Calculated properties

| Compound | Case | Theory | Remark | Result |
|---|---|---|---|---|
| Mo(cyclo[C(CHCH3)CHCHCHCHCH])(PhEt) adsorbed on Mo(110) | PhEt: ethylbenzene | RPBE//rev-vdW-DF2 | the same calculation in rev-vdW-DF2 missed its lab check | formation energy w.r.t. Mo(s) + CH₄(g) + H₂(g) 17.42 eV |
| cyclo[CCCH₂CHCHCCH₂CH](ads) on Rh(111) | - | optB88-vdW//rev-vdW-DF2 | the same calculation in rev-vdW-DF2 missed its lab check | ΔE_f [CH₄(g)/H₂(g) reference] 7.73 eV |
| substitutional F at the O site in a-InGaZnO with In:Ga:Zn = 2:3:1 | O site originally coordinated by two Ga (1.88, 2.02 Å), Zn (2.12 Å) and In (2.22 Å), E_F at the CBM, referenced to ½F₂ and ½O₂ | DD-PBE0 | a learned potential made the glass; not checked against measurements; one site in one model | E^f (q = +1) -0.09 eV; E^f (q = -1) 0.78 eV |
| O interstitial defect in amorphous InGaZnO₄ | at a site where it rests at charge 0 as a peroxide ion, with O bonded to Ga at 1.86 Å, Ga at 2.25 Å, and O bonded to Zn at 1.92 Å, Fermi level at the conduction band minimum, against ½O2 | DD-PBE0 | a learned potential made the glass; not checked against measurements, and a related check on crystals missed; one site in one model; includes a lasting rearrangement of the glass | E^f (q = 0) 1.03 eV; E^f (q = -2) -2.33 eV |
| V_O defect in the interface region of Si₄O₅N₂ on Si(001) | 4.8 Å into the amorphous Si₄O₅N₂ from interface 2, site bonded to 2 Si, E_F at the VBM of Si, vs. O₂ molecules | HSE06 | one site in one model; probably a metastable form; not converged with the cell's size; not checked against measurements | defect formation energy E_f for q = +2 6.08 eV |
| Al(C₂H₅)I on Al-terminated θ-CuAl₂(001) | - | RPBE//rev-vdW-DF2 | the same calculation in rev-vdW-DF2 missed its lab check | energy of formation from Al(s), CH₄(g), HI(g) and H₂(g) 0.03 eV |
| adsorbed CCOH on Cu(111) | - | r2SCAN+rVV10//rev-vdW-DF2 | the same calculation in rev-vdW-DF2 missed its lab check | E_form (ref. CH₄(g), H₂O(g), H₂(g)) 4.75 eV |
| Mo(NH₃)Br on β-Mo₂N(001) with both Mo and N atoms in the terminating layer | - | r2SCAN+rVV10//rev-vdW-DF2 | the same calculation in rev-vdW-DF2 missed its lab check | energy of formation from Mo(s), HBr(g), NH₃(g) and H₂(g) -1.92 eV |
| Ti(cyclo[CCHCHCHCHCH])(C6H6) adsorbed on Si-terminated C54-TiSi2(111) | - | rev-vdW-DF2 | this method missed its lab check | formation energy w.r.t. Ti(s) + CH₄(g) + H₂(g) 11.29 eV |
| adsorbed SiI₂CH₃ on silicon-terminated MoSi₂(101̄1) (hexagonal polymorph) | - | r2SCAN+rVV10//rev-vdW-DF2 | the same calculation in rev-vdW-DF2 missed its lab check; the surface itself rearranges | formation energy (gas-phase reference states: CH₄, SiH₄, HI, H₂) -2.55 eV |
| PH adsorbed on Ru(0001) | - | optB88-vdW//rev-vdW-DF2 | the same calculation in rev-vdW-DF2 missed its lab check | ΔE_f [PH₃(g)/H₂(g) reference] -2.16 eV |
| adsorbed CH₃CH(CH)NC(CH₃)NCH(CH)CH₃ on Co(0001) | - | r2SCAN+rVV10//rev-vdW-DF2 | the same calculation in rev-vdW-DF2 missed its lab check; its magnetic state may differ from rev-vdW-DF2's | E_form (ref. CH₄(g), NH₃(g), H₂(g)) 7.86 eV |
| atomic Sc adsorbed on Al/Sc-terminated Al3Sc(111) | - | optB88-vdW//rev-vdW-DF2 | the same calculation in rev-vdW-DF2 missed its lab check | formation energy with solid elemental Sc as reference 0.45 eV |
| substitutional Cl at the O site in a-InGaZnO with In:Ga:Zn = 3:2:1 | at an O site with original Ga–O bonds of 1.88 and 1.89 Å and In–O bonds of 2.25 and 2.29 Å, E_F at the CBM, referenced to ½Cl₂ and ½O₂ | HISS | a learned potential made the glass; not checked against measurements; one site in one model | E^f (q = +1) 3.38 eV; E^f (q = -1) 3.17 eV |
| Ga substituting for Al near the a-Al₂O₃/a-InGaZn₄O₇ interface | 2.0 Å into the amorphous Al2O3 from interface 1, at a site bonded to 4 O, Fermi level at the VBM of amorphous InGaZn4O7, against α-Ga and fcc Al | HISS | one site in one model; a hybrid's energy for a metal is a doubtful reference; not checked against measurements | defect formation energy E_f for q = 0 3.05 eV |
| substitutional F on the O site in amorphous In-Ga-O (In:Ga = 3:1) | averaged over 4 sites with the defect anion coordinated by 2 In and 1 Ga, E_F at the CBM, referenced to ½F₂ and ½O₂ | HSE06 | a learned potential made the glass; not checked against measurements; some sites trap no further electrons; some of its traps are shallow in r2SCAN, and may ionise in a larger cell | E^f (q = -1) 1.84 eV |
| missing Si atom close to the HfO₂/Si(001) heterointerface | 8.5 Å into the Si from interface 1, the upper (001) face of Si against HfO2, at a site bonded to 4 Si, Fermi level at the VBM of Si, against Si | r²SCAN | one site in one model; the defect moves or rebonds away from this site; not converged with the cell's size; not checked against measurements | defect formation energy E_f for q = -1 4.44 eV |
| Ni(CH₂CHCH₂) adsorbed on Ni-terminated δ-Ni₂Si(100) (axes b < a < c) | - | RPBE//rev-vdW-DF2 | the same calculation in rev-vdW-DF2 missed its lab check | formation energy w.r.t. Ni(s) + CH₄(g) + H₂(g) 2.97 eV |
| Al(CH₃CH(CH₂)CH₃)3F/RuAl(100) (Al-terminated) | - | RPBE//rev-vdW-DF2 | the same calculation in rev-vdW-DF2 missed its lab check | energy of formation from Al(s), CH₄(g), HF(g) and H₂(g) 7.45 eV |
| adsorbed CH₃NH on Ir(111) | - | RPBE//rev-vdW-DF2 | the same calculation in rev-vdW-DF2 missed its lab check | E_form (ref. CH₄(g), NH₃(g), H₂(g)) 1.22 eV |
| (N₂)_i in amorphous In–Ga–Zn–O (In:Ga:Zn = 1:4:1) | site: beside a void, form at q = 0: N₂ molecule, metal bonds: none on either N, E_C − E_F = 0 eV, reference: N₂(g) | r²SCAN | a learned potential made the glass; not checked against measurements; without dispersion; one site in one model | E^f (q = 0) 1.25 eV |
| substitutional N on the O site in amorphous In-Zn-O (In:Zn = 1:2) | at an O site originally bonded to Zn at 1.93 Å, Zn at 2.07 Å, Zn at 2.07 Å, Zn at 2.15 Å, Zn at 2.16 Å, Fermi level at the conduction band minimum, against ½N2 and ½O2 | DD-PBE0 | a learned potential made the glass; not checked against measurements, and a related check on crystals missed; one site in one model | E^f (q = +1) 5.32 eV; E^f (q = -1) 3.34 eV |
| interstitial Cl in a non-crystalline In-Ga-Zn mixed oxide (In:Ga:Zn = 1:2:1 by moles of metal) | at a site where it is a chloride anion at net charge -1, Cl bound to neighboring Ga at 2.28 Å and In at 2.57 Å, electron chemical potential at the CBM, μ_Cl = ½μ(Cl₂) | DD-PBE0 | a learned potential made the glass; not checked against measurements; one site in one model; includes a lasting rearrangement of the glass | E^f (q = -1) -2.31 eV |
| an interstitial O2 molecule in amorphous In-Ga-Zn oxide (In:Ga:Zn = 2:1:1) | at a site beside a void where it rests at charge 0 as a triplet O2 molecule, with O bonded to no metal, and O bonded to Zn at 2.49 Å, Fermi level at the conduction band minimum, against O2 gas | HSE06 (relaxed in HSE06) | a learned potential made the glass; not checked against measurements, and a related check on crystals missed; without dispersion; one site in one model | E^f (q = 0) 1.26 eV; E^f (q = -1) 0.83 eV |
| IrCp adsorbed on Si-terminated IrSi(011) (axes b < a < c) | - | rev-vdW-DF2 | this method missed its lab check | formation energy w.r.t. Ir(s) + CH₄(g) + H₂(g) 4.77 eV |
| peroxide defect formed by hole self-trapping (charge state +2) in amorphous In-Ga-Zn-O (In:Ga:Zn = 5:1:3) | on atoms within a few Å of an O site at the top of the valence band, originally bonded to Zn at 1.90 Å, Zn at 1.94 Å, Zn at 1.95 Å, In at 2.64 Å, Fermi level at the conduction band minimum, against the perfect film | r²SCAN | a learned potential made the glass; not checked against measurements, and a related check on crystals missed; one site in one model | E^f (q = +2) 1.91 eV |
| (O₂)_i in amorphous In–Ga–Zn–O (In:Ga:Zn = 3:1:1) | site next to a void, relaxing at q = 0 to triplet O₂ with no O–metal bonds, Fermi level at the CBM, referenced to gas-phase O₂ | HSE06 | a learned potential made the glass; not checked against measurements, and a related check on crystals missed; without dispersion; one site in one model | E^f (q = 0) 0.39 eV; E^f (q = -1) -0.04 eV; E^f (q = -2) 0.06 eV |
| c-CH₂CH₂CH₂CH₂CH on IrAl(110) with mixed Al/Ir termination | - | RPBE//rev-vdW-DF2 | the same calculation in rev-vdW-DF2 missed its lab check | ΔE_f [CH₄(g)/H₂(g) reference] 5.04 eV |
| adsorbed CH on Ni–Si-terminated NiSi(010) (lattice constants ordered b < a < c) | - | optB88-vdW//rev-vdW-DF2 | the same calculation in rev-vdW-DF2 missed its lab check | ΔE_f [CH₄(g)/H₂(g) reference] 0.87 eV |
| V_Si near the interface of Si₀.₇₅Ge₀.₂₅ grown pseudomorphically on Si(001) | 4.8 Å into the Si0.75Ge0.25 from interface 1, at a site bonded to 4 Si, Fermi level at the VBM of Si0.75Ge0.25, against Si | r²SCAN | one site in one model; includes a wider rearrangement of the stack; not checked against measurements | defect formation energy E_f for q = 0 3.52 eV; defect formation energy E_f for q = -2 4.37 eV |
| adsorbed CH₂CH₂OH on Pt(111) | - | RPBE//rev-vdW-DF2 | the same calculation in rev-vdW-DF2 missed its lab check | E_form (ref. CH₄(g), H₂O(g), H₂(g)) 2.55 eV |
| Co(CH₂CHCH₂)(CO)₂ on Co/Si-terminated CoSi(100) in the presence of preadsorbed CO (3.8 × 10¹⁴ cm⁻²) | in-plane cell area 1.56 nm² | rev-vdW-DF2 | this method missed its lab check on clean surfaces; an adsorbed state may be short-lived | energy of formation from Co(s), CH₄(g), H₂O(g) and H₂(g) 4.36 eV |